1. silver cluster containing 4 atoms on alpha-cristobalite SiO2(101), single silanol density 4.9 per nm², no reaction with the surface: r2SCAN+rVV10 (remark: this method missed its lab check; may include a change of the surface itself) energy of the heaped or upright form less the flat-lying form 0.02 eV
2. cluster of 3 Ta atoms on the bare (0001) surface of α-Al2O3, no reaction with the surface: rev-vdW-DF2 (remark: the same calculation in r2SCAN+rVV10 missed its lab check) energy of the heaped or upright form less the flat-lying form 2.66 eV
3. cluster of 4 Ta atoms on the clean Ti termination of TiN(111), no reaction with the surface: r2SCAN+rVV10 (remark: this method missed its lab check; the slab's magnetism may be an artefact) energy of the heaped or upright form less the flat-lying form 1.78 eV
4. Al_2 on monolayer h-BN, no reaction with the surface: PBEsol (remark: the same calculation in r2SCAN+rVV10 missed its lab check) energy of the heaped or upright form less the flat-lying form 0.26 eV
5. 5-atom Ir nucleus on a Cu(111) substrate, no reaction with the surface: r2SCAN+rVV10 (remark: this method missed its lab check; a larger cell may hold a lower, longer shape; the program warned about an electronic state) energy of the heaped or upright form less the flat-lying form 0.87 eV
6. a 3-atom Ta cluster on monolayer 1T-HfS2, unreacted with the surface: r2SCAN+rVV10 (remark: this method missed its lab check; a much lower form may have been missed; rests on an intact structure that is metastable against reacting with the surface) energy of the heaped or upright form less the flat-lying form 0.26 eV
7. tantalum cluster (n = 3) on a bare GaN(10-10) substrate, no reaction with the surface: r2SCAN+rVV10 (remark: this method missed its lab check; rests on an intact structure that is metastable against reacting with the surface; the flat form isn't level) energy of the heaped or upright form less the flat-lying form 2.07 eV
8. Al_5 cluster on monolayer MoS2, no reaction with the surface: r2SCAN+rVV10 (remark: this method missed its lab check; a larger cell may hold a lower, longer shape) energy of the heaped or upright form less the flat-lying form 0.10 eV
9. gold cluster (n = 4) on a bare AlN(10-10) substrate, no reaction with the surface: rev-vdW-DF2 (remark: the same calculation in r2SCAN+rVV10 missed its lab check; a larger cell may hold a lower, longer shape) energy of the heaped or upright form less the flat-lying form 0.10 eV